- MoO3 cluster model MoO2(OH)-OMoO2OH in the intermediate state of its Mo–O bond-breaking reaction with NH3 in water, 3 further explicit waters, etchant at 1 mol/L, a path on which the metal first binds the new group; at this point: with the bond whole and a new group other than water on the metal: ωB97M-V/SMD//B3LYP-D4 Mo-O Wiberg bond order (bond to the leaving group) 0.80
- the first intermediate in the aqueous cleavage of the Mo-O bond of MoO2(OH)-OMoO2OH (a cluster model of MoO3) by HF, 6 further explicit waters, etchant at 1 mol/L, a path on which the metal first binds the new group; at this point: with the bond whole and a new group other than water on the metal: ωB97M-V/SMD//B3LYP-D4 Mo-O Wiberg bond order (bond to the leaving group) 0.85, intrinsic atomic orbital charge on the central Mo 1.92 e, intrinsic atomic orbital charge on the leaving O -0.80 e, Mo-F Wiberg bond order (new bond) 0.54